Calculated properties

SnSi$_2$O$_6$ (space group C222) by r²SCAN (remark: doubtful: the cell and its end members may not have kept one structure) -> enthalpy of mixing ΔH$_{mix}$ from the P6422 end members SiO$_2$ and SnO$_2$ 3.000 meV atom⁻¹